[VASP (PBEsol, Makov-Payne)] uncomplexed tin point defect in HfO2 with μ(O) at −1 eV relative to its reference (remark: Fermi level 2 eV below the conduction edge): formation energy = 0.459 eV